## Σ = 5 (310) symmetric tilt boundary about [001] in fcc copper decorated with substitutional chlorine, coverage of 1 Cl per 0.20 nm² of grain boundary, loaded in tension perpendicular to the boundary at 0 K without Poisson contraction, 40-site bicrystal supercell with a smallest lateral dimension of 3.6 Å and boundaries separated by 12 Å, strain referenced to the pristine bicrystal's length
r2SCAN meta-GGA results
distance between the Cu-Cu neighbours that the load stretches most (at 0% strain): 2.66 Å
radius of the largest void, to the nearest nucleus (at 0% strain): 1.9 Å